PBEsol ΔSCF on r2SCAN+rVV10 geometries predicts that a surface Ti atom (bonded to 5 N, and to O of the adsorbate; 0.3 Å above the adsorbate-free surface's top heavy atom; one of 4 alike) beside intact adsorbed RuO4 on pristine TiN(100) (coverage 0.86 per nm²) (remark: its lab check passed, but had no case like this; partly dissociated, with a bond stretched by over 18%) has a core-level Ti 2p3/2 binding-energy shift (relative to the substrate's own line) of 0.40 eV. PBEsol ΔSCF on r2SCAN+rVV10 geometries predicts that a surface Ti atom (bonded to 8 Si, and to Br of the adsorbate; level with the adsorbate-free surface's top heavy atom) beside intact adsorbed HBr on pristine (001) facet of C54-type TiSi2 (coverage 0.64 per nm²) (remark: its lab check passed, but had no case like this; the thin slab distorts; the surface is metastable, as it has a lower form; at best metastable, as a reacted form is lower) has a core-level Ti 2p3/2 binding-energy shift (relative to the substrate's own line) of 0.48 eV.